Calculated properties

crystal & symmetry & system & experimental value & functional & remark & enthalpy of formation [eV per atom] \\
\hline
ZrLa$_{2}$CaO$_{6}$ & R3, #146 & - & - & GAM & - & -2.98 \\
OsCs$_{3}$S$_{4}$ & I4/mmm, #139 & - & - & HSE & doubtful: it includes the strain energy of another functional's geometry & -0.56 \\
Cu2SnTe3 & Cm & Cm order & Cu2SnTe3 (phase not stated): formation enthalpy = -118.7 kJ/mol (298 K, EMF) & r²SCAN & - & -0.13 \\
Zn$_{2}$Pd$_{2}$Co$_{2}$ZrHf & P-4m2, #115 & - & - & SevenNet-l3i5 (machine-learned potential) & - & -0.47 \\